formula & symmetry & case & method & result & experimental value \\
\hline
SrCa2Cr3Ni3P6 & F222, No. 22 & external pressure of 6 GPa & LDA & density of states within about 0.4 eV of the Fermi level 0.608 states/eV per atom & - \\
NiPt & Amm2, No. 38 & - & r²SCAN & net moment 0.61 μB/atom & NiPt (disordered, Fm-3m): saturation moment per atom = 0.25 μB (disordered, vibrating sample magnetometer) \\
Ti2TaV3C4 & P-3m1, No. 164 & - & PBEsol+SOC & density of states within about 0.2 eV of the Fermi level 0.539 states/eV per atom; largest spin moment on one atom 0.662 μB; largest orbital moment on one atom, in size 0.002 μB & - \\
elpasolite Cs2NaInCl6 & - & - & r²SCAN & volume 29.6 Å³/atom & - \\
MgAg2SnTe3Se & Ama2, No. 40 & - & HSE06 & calculated band gap 0.71 eV & - \\
FeCo4Ni8 & C2/m, No. 12 & external pressure of 8 GPa & PBEsol+DMFT & largest lasting moment of a d shell in the paramagnet 2.071 μB; largest instantaneous moment of a d shell 2.487 μB & - \\
BaLa2FeO6 & R-3, No. 148 & - & GGA-PBEsol & energy of formation -2.61 eV/atom & - \\
In4C3 & R-3m, No. 166 & +4.5% strain along [11-20], no Poisson relaxation & PET-MAD-S 1.6 (machine-learned potential) & energy relative to the unstrained cell 19.77 meV/atom; uniaxial stress, positive in tension 7.907 GPa & - \\
Nb5Mn4Ni & P4/mmm, No. 123 & - & LDA & density of states within about 0.2 eV of the Fermi level 0.701 states/eV per atom & - \\
TiBi4 & Ibam, No. 72 & - & r2SCAN+D3(BJ) & lattice constant a 7.260 Å; lattice constant b 13.40 Å; lattice constant c 5.814 Å; density 10.38 g/cm³; mean distance to the nearest neighbour 2.943 Å & - \\
RuNi2Ga & P4/mmm & - & GGA-PBEsol & density of states within about 0.2 eV of the Fermi level 1.272 states/eV per atom; mean Fermi velocity 2.486 10⁵ m/s; spin polarisation near the Fermi level -2.57 %; largest spin moment on one atom 0.078 μB & - \\
ZrMo2Se4Te2 & Cm & - & HISS & calculated band gap 0.00 eV & - \\